First-principles data

| Compound | Case | Method | Remark | Result |
|---|---|---|---|---|
| non-crystalline In–Ga–Zn oxide with [In]:[Ga]:[Zn] = 1:3:2 | interstitial H (charge -1) | DFT (r2SCAN) | not checked against measurements; a learned potential made the glass; with the core hole its sign may differ; some sites aren't minima in HSE06; some sites include a lasting rearrangement of the glass; most sites probably have a lower form | scatter (1σ) of the initial-state O 1s binding-energy shift (among 31 sites, each averaged over the O within 4 Å of the defect, relative to the same atoms without it) 0.09 eV |
| non-crystalline In–Ga–Zn oxide with [In]:[Ga]:[Zn] = 2:2:1 | interstitial H (charge -1; with two electrons trapped on metals) | DFT (r2SCAN) | not checked against measurements; a learned potential made the glass; with the core hole its sign may differ; some sites may ionize in a larger cell; some sites aren't minima in HSE06; some sites include a lasting rearrangement of the glass; most sites are probably less stable than at charge +1 | scatter (1σ) of the initial-state O 1s binding-energy shift (among 33 sites, each averaged over the O other than a hydroxyl's within 4 Å of the defect, relative to the same atoms without it) 0.10 eV |
| non-crystalline In–Ga–Zn oxide with [In]:[Ga]:[Zn] = 3:1:2 | interstitial H (charge -1) | DFT (r2SCAN) | not checked against measurements; a learned potential made the glass; with the core hole its sign may differ; some sites aren't minima in HSE06; some sites include a lasting rearrangement of the glass; most sites probably have a lower form | scatter (1σ) of the initial-state O 1s binding-energy shift (among 28 sites, each averaged over the O within 4 Å of the defect, relative to the same atoms without it) 0.07 eV |
| amorphous indium-gallium oxide (3:1 In:Ga) | O vacancy holding two H (charge +2) | DFT (r2SCAN) | not checked against measurements; a learned potential made the glass; with the core hole its sign may differ; some sites include a lasting rearrangement of the glass | scatter (1σ) of the initial-state O 1s binding-energy shift (among 8 sites, each averaged over the O other than a hydroxyl's within 4 Å of the defect, relative to the same atoms without it) 0.07 eV |